hexagonal Li2Rh2Be15 [P-6m2, #187] was studied in PBE, where its bulk modulus K equals 118 GPa. cubic LaCu2In [Fm-3m, #225] (treated as non-magnetic) was studied in PBE, where its bulk modulus K equals 72 GPa. rhombohedral LiPd6B [R-3, #148] was studied in r2SCAN, where its bulk modulus K equals 144 GPa. Within r2SCAN+rVV10, SmSI-type HfNCl is found to have a bulk modulus K of 59 GPa. cubic Y3CdN [Pm-3m, #221] was studied in r2SCAN, where its bulk modulus K equals 86 GPa. orthorhombic YPdZn2 [Cmcm, #63] was studied in r2SCAN, where its bulk modulus K equals 96 GPa. trigonal NaGaMo2O8 [P-3m1, #164] was studied in r2SCAN, where its bulk modulus K equals 57 GPa. hexagonal Y3Ni2CuAl3 [P-62m, #189] was studied in r2SCAN, where its bulk modulus K equals 96 GPa.